Ta (Im-3m), jump of one solute Ga atom into a neighboring Ta vacancy, 2.86 Å jump with fractional vector 0.5, 0.5, 0.5
functional: r2SCAN
remark: not checked against measurements
energy barrier: 0.59 eV

Ru (P6_3/mmc, no. 194), vacancy-mediated jump of one Nb solute atom into an adjacent vacant Ru site, hop length 2.64 Å, hop vector (0.33, 0.67, 0.5) in units of the lattice vectors a, b, c
functional: RPBE
remark: not checked against measurements
energy barrier: 0.94 eV

Ag (Fm-3m), jump of one solute Ta atom into a neighboring Ag vacancy, 2.9 Å jump with fractional vector 0, 0.5, 0.5
functional: r2SCAN
remark: not checked against measurements; not relaxed in its magnetic state
energy barrier: 0.83 eV

Mo (Im-3m, no. 229), vacancy-mediated jump of one Pt solute atom into an adjacent vacant Mo site, hop length 2.73 Å, hop vector (0.5, 0.5, 0.5) in units of the lattice vectors a, b, c
functional: PBEsol
remark: not checked against measurements
energy barrier: 0.85 eV

Au (Fm-3m), jump of one solute Fe atom into a neighboring Au vacancy, 2.92 Å jump with fractional vector 0, 0.5, 0.5
functional: r2SCAN
remark: not checked against measurements
energy barrier: 0.54 eV